First-principles data

Calculations on Be replacing Ga in rhombohedral ZnInGaO4 (#160) (ordered approximant, net defect charge +1 e) with HSE06 yield a distance between Be and its 5th closest O neighbour of 2.43 Å and a Be–O stretching force constant for the 5th nearest O atom of 0.5 eV/Å².